First-principles data

Task: estimate the optB88-vdW//rev-vdW-DF2 result for surface-bound Si3H8 on silicon-terminated C54-TiSi2(111) (remark: the same calculation in rev-vdW-DF2 missed its lab check on binding energies; some starts fell apart, so it may be short-lived).
Answer: Gibbs free energy change on adsorption (harmonic) at 200 °C and 10 Pa 0.64 eV, Gibbs free energy change on adsorption (harmonic) at 300 °C and 10 Pa 0.92 eV and Gibbs free energy change on adsorption (harmonic) at 400 °C and 10 Pa 1.20 eV

Task: estimate the transition-state theory on r2SCAN+rVV10 result for the reaction O-[C3H9Si]* + MoO2Cl2 → O-MoOCl2(O[C3H9Si])* at a full inhibitor layer of hexamethyldisilazane (bound by SiMe3(NHSiMe3) + H* → SiC3H9* + SiC3H11N; 2.8 per nm²) on amorphous SiO2 film surface with an areal OH density of 4.1/nm² (in-plane cell area 1.45 nm², pressure of the gas 10 Pa) (remark: not checked against measurements; one patch of a glass that a learned potential made; the product can fall back, so it assumes a further step that takes 1 s; the slab has a lower form; with estimated vibrations).
Answer: log10 of the net turnover frequency in s⁻¹ at 250 °C, neglecting competing reactions -11.2, log10 of the net turnover frequency in s⁻¹ at 400 °C, neglecting competing reactions -11.2 and log10 of the net turnover frequency in s⁻¹ at 550 °C, neglecting competing reactions -11.7

Q: What does r2SCAN with semicore states give for an O atom (bonded to 1 Ga and 3 Zn at 1.83 to 2.14 Å) in amorphous mixed oxide of indium, gallium and zinc in the atomic proportions 5:1:6 (defect-free quenched configuration #1) (remark: such values missed their lab check; a learned potential made the glass)?
A: The ¹⁷O quadrupole coupling constant (C_Q) is -2.72 MHz.

Task: estimate the HSE06 on r2SCAN+rVV10 geometries result for Ce-doped antipolar orthorhombic Pbca HfO2 with 6.25% of the cation sites occupied by Ce (0% biaxial strain relative to the polar phase's (001) plane, lowest-energy orientation for this phase, one Hf30Ce2O64 SQS cell) (remark: not checked against measurements).
Answer: theoretical band-gap energy (counting any defect levels) 4.17 eV

Task: estimate the RPBE//rev-vdW-DF2 result for Ti(HF)NF2* → TiNF2* + HF* on N/Ti-terminated TiN(100) (remark: a bond is so stretched that an adsorbate may be little more than its pieces; freeing the products takes more than this barrier; a reactant or product has no intact minimum).
Answer: activation barrier relative to the adsorbed reactant 0.01 eV

Q: What does rev-vdW-DF2 give for CH3CHCH2 adsorbed on Si-terminated CoSi2(111)?
A: The nearest-neighbour C_ads–Co_surf distance is 2.10 angstrom, the nearest-neighbour C_ads–Si_surf distance is 2.12 angstrom, the longest C–H bond in the adsorbed species is 1.11 angstrom and the length of the longest C-C bond within the adsorbed species is 1.52 angstrom.

Q: What does PBE0-D3(BJ)//ωB97X-D3(BJ) give for the reaction Ga(SiH3)3(g) + e⁻ → Ga(SiH3)2⁻(g) + SiH3(g) (remark: not checked against measurements)?
A: The thermochemical threshold E_th(0 K) is 0.90 eV.

Task: estimate the ωB97M-V//ωB97X-D3(BJ) result for gaseous InCl(OH)2 (name: chlorodihydroxoindium).
Answer: In 5s character of the excess-electron orbital in the relaxed anion 40 %, In 5p character of the excess-electron orbital in the relaxed anion 22 %, O 2p character of the excess-electron orbital in the relaxed anion 16 %, Cl 3p character of the excess-electron orbital in the relaxed anion 10 %, proportion of the additional electron's orbital in the relaxed negative ion not described by the free atoms' occupied shells 8 % and root-mean-square orbital radius r_rms of the excess electron (relaxed anion) 2.0 angstrom

Q: What does HSE06 on r2SCAN geometries give for an O atom (bonded to 1 In, 1 Ga and 1 Zn; 3.82 Å from the defect) at interstitial H (charge -1; as a hydroxyl; nearest metals Ga at 2.3 Å, Zn at 2.6 Å, Ga at 2.7 Å, Ga at 3.0 Å and In at 3.6 Å) in amorphous InGaZnO4 of low density (5.24 g/cm³) (remark: such values missed their lab check; a learned potential made the glass; metals trap two of the electrons, and in HSE06 such forms are almost never as stable as charge +1; the sign means little, as η is near 1)?
A: The ¹⁷O quadrupole coupling constant (C_Q) is 4.64 MHz.

Q: What does r2SCAN on r2SCAN+rVV10 geometries give for a surface Co atom (bonded to 9 Co, and to W of the adsorbate; 0.1 Å above the adsorbate-free surface's top heavy atom) beside reacted W(CO)6 (split into C5O5W (on Co) and CO (on Co)) on clean Co(0001) (adsorption density 1.19 nm⁻²) (remark: other products may be lower)?
A: The ground-state QTAIM charge of Co is 0.02 e, the Bader charge on Co in the core-hole state, including the charge of the hole is -0.09 e, the Co atomic spin moment (ground state) is 1.89 μ_B and the Co local spin moment in the core-ionized state is 0.50 μ_B.

Q: What does DFT-r2SCAN give for Sb replacing La (SbLa) in hexagonal La2O3 [P-3m1] (most favourable atomic arrangement for each defect charge) (remark: not checked against measurements)?
A: The min eig(P_ij), elastic dipole tensor, q = +2, E_F − E_VBM = 0 (positive for expansion) is -6.8 eV, the middle of the three eigenvalues of the elastic dipole P, charge state q = +2, Fermi level pinned at the VBM, P > 0 for expansion is -6.3 eV and the most positive principal value of the elastic dipole tensor for charge state +2, Fermi level pinned at the VBM (positive for an expansive defect) is 5.3 eV.

Q: What does scalar-relativistic ωB97M-V give for the isolated neutral Pd–Lu diatomic system (lowest electronic state found, classical scattering, repulsive part of the potential, vs. center-of-mass energy) (remark: not checked against measurements)?
A: The MTCS at 100 eV is 4.81 Å², the MTCS at 300 eV is 3.21 Å², the MTCS at 1000 eV is 1.91 Å² and the MTCS at 3000 eV is 1.08 Å².

Task: estimate the r2SCAN + SOC result for NaAuIn2 [Cmcm] (crystal structure from r2SCAN, cell edges a, c, b in order of increasing length).
Answer: areal ballistic conductance for transport normal to the (111) plane 0.410 ×10¹⁵ S/m²

Task: estimate the r2SCAN ΔSCF on r2SCAN+rVV10 geometries result for an N atom (in C4H12N2Sn; bonded to 2 C and Sn, and to W of the surface) of reacted Sn(NMe2)4 (split into C4H12N2Sn (on W) and 2 × C2H6N (on W)) on bare W(110) (coverage 0.88 per nm²) (remark: its lab check passed, but had no case like this; other products may be lower).
Answer: N 1s binding energy (referenced to the Fermi level, calibrated to one measured line) 398.48 eV

Q: What does r2SCAN+rVV10 give for a t-HfO2 (112) slab in vacuum (P42/nmc, 8 cation layers) (hkl in the 3.6 × 3.6 × 5.2 Å cell setting, NH-for-O substitution at 1 per 36 Å² on each face) (remark: not checked against measurements; it may have no barrier to the lower form; only metastable)?
A: The tensile surface stress along the 5.04 Å in-plane lattice vector (compression negative) is -2.75 N/m, the transverse surface stress (90° to the 5.04 Å cell axis, tensile > 0) is 8.38 N/m and the surface shear stress magnitude along the 5.04 Å cell vector is 0.17 N/m.

Task: estimate the transition-state theory on rev-vdW-DF2//r2SCAN+rVV10 result for the reaction O-[C3H9Si]* + HfCl4 → O-HfCl3* + [C3H9Si]Cl at a full inhibitor layer of (dimethylamino)trimethylsilane (bound by SiMe3(NMe2) + H* → SiC3H9* + C2H7N; 2.7 per nm²), less one molecule per cell, on amorphous MoO3 with 4.1 OH per nm² (a model of molybdenum's native oxide) (1.46 nm² cell, gas at 10 Pa) (remark: not checked against measurements; one patch of a glass that a learned potential made; with estimated vibrations).
Answer: log10(k/s⁻¹) from the adsorbed state at 250 °C -3.3

Task: estimate the scalar-relativistic ωB97M-V result for the isolated neutral Ga–Lu diatomic system (lowest-energy state found, with respect to the isolated atoms) (remark: not checked against measurements).
Answer: pair interaction energy at an interatomic distance of 0.8 Å 439.3 eV, pair interaction energy at an interatomic distance of 0.9 Å 265.8 eV, pair interaction energy at an interatomic distance of 1 Å 166.1 eV, pair interaction energy at an interatomic distance of 1.1 Å 105.8 eV, pair interaction energy at an interatomic distance of 1.2 Å 68.31 eV and pair interaction energy at an interatomic distance of 1.3 Å 44.65 eV

Task: estimate the a collision-limit estimate on PBE0-D3(BJ) with Lindemann falloff result for the gas-phase reaction Ni(dmap)2 → Ni(CH3NCH2CH(CH3)O)(dmap) + CH3 (dmap: 1-dimethylamino-2-propoxide) (remark: not checked against measurements; a ground state's spin is unsure).
Answer: upper-limit log10 k (k in s⁻¹) at 300 °C with 100 Pa of N2 as bath gas -5.9

Q: What does harmonic transition-state theory on RPBE//rev-vdW-DF2 give for the cleavage of adsorbed CCCCC into CCCC* and C* at the CsCl-type RuSi(110) surface terminated by Ru and Si atoms?
A: The 200 °C forward rate constant, log10(k/s⁻¹) is -9.2, the 300 °C forward rate constant, log10(k/s⁻¹) is -5.4 and the 400 °C forward rate constant, log10(k/s⁻¹) is -2.8.

Task: estimate the ωB97M-V with measured sublimation enthalpies and rev-vdW-DF2's formation energy of the solid result for the reaction Mo((CH3)3CN)2(N(CH3)2)2(g) + 4 Si2Cl6(g) → MoSi2(s) + 6 SiCl4(g) + 2 CH3C(CH2)CH3(g) + 4 HCN(g) + 5 H2(g) (remark: this method missed its lab check).
Answer: Δ_rH(298 K) 3.55 eV

Task: estimate the DFT (LDA) result for polar Pca2₁ Hf0.5Zr0.5O2 containing Y on 6.25% of cation sites together with compensating O-site vacancies on 1.56% of O sites ((001) film, ε_xx = ε_yy = -2%, single SQS cell (Hf15Zr15Y2O63), lowest unconstrained switching pathway found, 32 f.u. switched) (remark: not checked against measurements; the path passes a structure below both polar states).
Answer: ΔE_sw (switching barrier) 31.2 meV per formula unit

Q: What does DFT-PBEsol give for Sr5Ti4O13 in the Ruddlesden-Popper structure (at zero stress) (remark: not checked against measurements)?
A: The energy relative to 4 perovskite SrTiO3 + 1 rock-salt SrO is -249.3 meV per formula unit.

Task: estimate the B3LYP-D4/C-PCM result for the second intermediate in the aqueous cleavage of the Sn-O bond of Sn(OH)3-OSn(OH)3 (a cluster model of SnO2) by NH2OH (by its O) (3 further explicit waters, etchant at 1 mol/L, a path on which the metal first binds the new group; at this point: with the bond whole and a new group other than water on the metal).
Answer: Sn–O distance to the leaving group 2.150 angstrom

Task: estimate the LAK on r2SCAN geometries result for an O atom (bonded to 2 In and 2 Ga; 3.99 Å from the defect) at interstitial H (charge -1; as a hydroxyl; nearest metals Zn at 2.3 Å, Ga at 2.4 Å, Ga at 2.4 Å, In at 2.8 Å and In at 3.2 Å) in amorphous In-Ga-Zn oxide (In:Ga:Zn = 1:3:2) (remark: such values missed their lab check; a learned potential made the glass; metals trap two of the electrons, and in HSE06 such forms are almost never as stable as charge +1; includes a lasting rearrangement of the glass).
Answer: ¹⁷O quadrupole coupling constant (C_Q) -1.51 MHz